DFT results

formula, symmetry, case, functional, remark, result
trigonal intermetallic Sr2Ni3, "P-3m1, no. 164", "(10-10) slab, 3.5 Å thick film", r2SCAN, -, E_vac − EF 3.13 eV
tetragonal intermetallic Ta8Mo, "I4/mmm, no. 139", "neutral interstitial nitrogen, simulation box of 27 atoms", rev-vdW-DF2, doubtful, D(E) averaged from about 0.4 eV below to about 0.4 eV above EF 1.029 states/eV per atom
NbW3Mo2, P4/mmm, "(110) surface, 8.9 Å film", r2SCAN, -, mean NN distance 2.676 Å; film thickness measured between the outermost atomic centers 6.769 Å; min. internuclear distance 2.642 Å
rhombohedral Na2Mn3Cl8 (sodium manganese chloride), "R-3m, no. 166", -, PBEsol+U, -, highest spin moment of any atom 4.741 μB
rhombohedral YIn3Te4 (yttrium indium telluride), "R-3m, no. 166", "neutral vacant tellurium site (next to 3 In and 3 Y), simulation box of 32 atoms", r2SCAN, -, average outward relaxation of the first-neighbor shell around the defect -0.242 Å; largest displacement magnitude among host-lattice atoms 1.635 Å
triclinic Mg3CdHgSeTe4, "P1, no. 1", -, GLLB-SC, -, harmonic mean of the directional hole effective masses 0.420 m_0
orthorhombic intermetallic InBi, "Pmmn, no. 59", "(010) slab, 11.3 Å thick film", LDA, doubtful, D(E) averaged from about 0.2 eV below to about 0.2 eV above EF 0.564 states/eV per atom
VCr2Rh5, I4/mmm, -, SOGGA11, -, net magnetization 0.18 μ_B/atom
rhombohedral intermetallic La2Pd6Al, "R-3m, no. 166", -, PET-OMat-S (machine-learned potential), -, elastic constant C44 32.67 GPa; polycrystalline Poisson's ratio ν (Hill average) 0.339; polycrystalline P-wave velocity 4.152 km s⁻¹; aggregate shear-wave velocity VS 2.049 km s⁻¹; Debye temperature from elastic wave velocities 254.7 K
triclinic Ba2PN3, "P-1, no. 2", "(001) slab, 18.8 Å thick film", HSE06, -, calculated minimum vertical band gap 2.824 eV
LaRuNAs, P4/nmm, "(100) surface, 4.0 Å film", HSE06, -, D(E) averaged from about 0.2 eV below to about 0.2 eV above EF 0.508 states/eV per atom
chalcopyrite ZnSnAs2, "I-42d, no. 122", "phosphorus dopant on an arsenic site, sublattice concentration 1/16", r2SCAN, -, ΔE_sub 0.01 eV
Ti3TaC, C2/m, "Si substituting for C, 1 in 6", r2SCAN+rVV10, -, ΔE_sub 2.88 eV
Fe2Ge, -, "(110) film, about 11 Å thick, with Mn for the outermost Fe", HISS, -, net magnetization 2.18 μ_B/atom
orthorhombic Cd2ZnSeTe2, "Cmc2_1, no. 36", -, WC, doubtful: it includes the strain energy of another functional's geometry, ΔHf -0.39 eV/atom
Ag2TeS, Cmc21, "(110) surface, 4.1 Å film", optB86b-vdW, doubtful: it includes the strain energy of another functional's geometry, surface energy σ 0.37 J m⁻²
tetragonal HfMoN (hafnium molybdenum nitride), "P4/nmm, no. 129", "carbon dopant on a nitrogen site, sublattice concentration 1/8", r2SCAN, -, D(E) averaged from about 0.4 eV below to about 0.4 eV above EF 0.403 states/eV per atom
monoclinic Sb8Se3, "C2/m, no. 12", -, HSE06, -, calculated band-gap energy 0.00 eV
ScSb5Se6Te3, -, two-dimensional structure, r2SCAN+rVV10, doubtful, electron affinity 3.81 eV
rhombohedral SrSnH6 (strontium tin hydride), "R-3, no. 148", -, r2SCAN-L, -, calculated band-gap energy 1.50 eV
trigonal Li2BaMnV2O8, "P-3, no. 147", "neutral vanadium antisite on the lithium site, simulation box of 42 atoms", vdW-DF2, -, net spin magnetisation per cell 19 μB; highest spin moment of any atom 4.398 μB
trigonal Fe2Co3Ge (iron cobalt germanide), "P-3m1, no. 164", "(10-10) slab, 6.9 Å thick film", r2SCAN, -, calculated band-gap energy 0.00 eV
trigonal Sr2Au6Ge3 (strontium gold germanide), "P31m, no. 157", "neutral vacant gold site (10-fold site), simulation box of 33 atoms", HSE06, -, D(E) averaged from about 0.4 eV below to about 0.4 eV above EF 0.356 states/eV per atom
pyrite-type PdN2, -, -, PBEsol, -, volume per atom 9.5 Å³/atom
rhombohedral Na2HfI6 (sodium hafnium iodide), "R-3, no. 148", "two-dimensional structure, 3-layer slab", r2SCAN, -, VBM depth below vacuum 6.75 eV
orthorhombic intermetallic RhCo2Ni3Al6, "Amm2, no. 38", -, LDA, -, D(E) averaged from about 0.4 eV below to about 0.4 eV above EF 0.503 states/eV per atom
monoclinic intermetallic PdAu4In, "C2/m, no. 12", -, LDA, doubtful: it includes the strain energy of another functional's geometry, ΔHf -0.16 eV/atom
ZrO2 (zirconium oxide), -, "film, in (110) orientation,, around 7 angstroms thick, outermost oxygen swapped out for selenium", LDA, -, VBM depth below vacuum 4.83 eV
hexagonal BaSi2 (barium silicide), "P6/mmm, no. 191", "tungsten dopant on a silicon site, sublattice concentration 1/24", PBEsol, doubtful, ΔE_sub 2.11 eV
cubic AuInSb (gold indium antimonide), "F-43m, no. 216", -, PET-OMat-S (machine-learned potential), -, ΔHf -0.09 eV/atom
trigonal RbMoTeO6, "P312, no. 149", "(11-20) slab, 10.7 Å thick film", TM, doubtful: it includes the strain energy of another functional's geometry, surface energy σ 0.01 J m⁻²
monoclinic FeNb2S6 (iron niobium sulfide), "Cm, no. 8", -, HSE06+D3, -, mean interatomic distance between niobium and its 6 nearest neighbouring atoms 2.419 Å